First-principles data

Crystal & Space group & Functional & Remark & Enthalpy of formation [eV/atom] \\
\hline
monoclinic HgIn$_2$PbI$_2$Cl$_2$ & Cm & DFT (LDA) & doubtful: it includes the strain energy of another functional's geometry & -0.91 \\
monoclinic Sc$_6$Zr$_3$S$_2$O & C2/m & DFT-PBEsol & - & -1.06 \\